Simulation summary

We ran r2SCAN meta-GGA on Zr6CuGe2 [P-62m] and found that its near-Fermi-level density of states (DOS, window half-width ≈ 0.4 eV) is 0.998 states/eV per atom.
When La2Y3Pt2 [P-1] is calculated with OFR2, the near-Fermi-level density of states (DOS, window half-width ≈ 0.4 eV) is 1.147 states/eV per atom.
We ran DFT (PBEsol) on Y6Si2PTe3 [C2/m] and found that its near-Fermi-level density of states (DOS, window half-width ≈ 0.4 eV) is 0.255 states/eV per atom.
We ran HSE06 hybrid DFT on Al substituting for Zn in ZnCo₄Sc [F4̄3m] (site fraction 1/4) and found that its near-Fermi-level density of states (DOS, window half-width ≈ 0.4 eV) is 0.378 states/eV per atom, its spin polarisation near the Fermi level is -4.26 %, its M_tot per cell is 28.62 μB and its max. atomic spin moment ms is 2.097 μB.
We ran vdW-DF3-opt1 on neutral antisite Si on the Co sublattice (next to 1 Al and 7 Si) in AlCo₃Si₅ [P1̄] (36-atom supercell) and found that its near-Fermi-level density of states (DOS, window half-width ≈ 0.4 eV) is 0.353 states/eV per atom.
When In₂AgSc₃ [P4/mmm] is calculated with r2SCAN meta-GGA, the near-Fermi-level density of states (DOS, window half-width ≈ 0.4 eV) is 0.766 states/eV per atom.
We ran DFT (PBEsol) on Sn3As2Se6 [P-3] and found that its near-Fermi-level density of states (DOS, window half-width ≈ 0.4 eV) is 0.227 states/eV per atom.
When Cd substituting for Bi (site 1 of 2) in CaBi2RuO6 [R3] (1 in 6) is calculated with TASK, the near-Fermi-level density of states (DOS, window half-width ≈ 0.4 eV) is 0.267 states/eV per atom, the spin polarisation near the Fermi level is -99.89 %, the M_tot per cell is 7 μB and the max. atomic spin moment ms is 1.883 μB.
We ran r2SCAN+rVV10 on Ni₄Pd₄Pt [I4/mmm] and found that its near-Fermi-level density of states (DOS, window half-width ≈ 0.4 eV) is 1.060 states/eV per atom, its spin polarisation near the Fermi level is -71.66 % and its max. atomic spin moment ms is 1.002 μB.
When IrCo2Cu2Al5 [C2/m] is calculated with r2SCAN meta-GGA, the near-Fermi-level density of states (DOS, window half-width ≈ 0.4 eV) is 0.448 states/eV per atom.
When AuYSi [P6̄m2] is calculated with DFT (PBEsol) (remark: doubtful: it relaxed to a cell whose proportions differ from the given one's by over 8%), the near-Fermi-level density of states (DOS, window half-width ≈ 0.4 eV) is 0.511 states/eV per atom.
When In₂Pt₅Rh [Pbam] is calculated with r2SCAN+rVV10, the near-Fermi-level density of states (DOS, window half-width ≈ 0.4 eV) is 0.742 states/eV per atom.
When PdTe2 [P-3m1] is calculated with HSE06 hybrid DFT, the near-Fermi-level density of states (DOS, window half-width ≈ 0.4 eV) is 0.391 states/eV per atom.
When Li substituting for Zn (4-fold site) in VZn₂O₄ [Imma] (site fraction 1/8) is calculated with DFT (PBEsol) (remark: doubtful: the moment doesn't fit the electron count, so bands are partly filled on this k-mesh), the near-Fermi-level density of states (DOS, window half-width ≈ 0.4 eV) is 0.322 states/eV per atom, the spin polarisation near the Fermi level is 41.33 %, the M_tot per cell is 2.36 μB and the max. atomic spin moment ms is 0.619 μB.
When neutral antisite W on the Mo sublattice (next to 8 Mo) in ordered W₀.₂₅Mo₀.₇₅ [P4/mmm] (32-atom supercell) is calculated with DFT (PBEsol), the near-Fermi-level density of states (DOS, window half-width ≈ 0.4 eV) is 0.622 states/eV per atom.
When MoW₄Ta₂ [R3̄m] is calculated with r2SCAN+SOC, the near-Fermi-level density of states (DOS, window half-width ≈ 0.4 eV) is 0.380 states/eV per atom.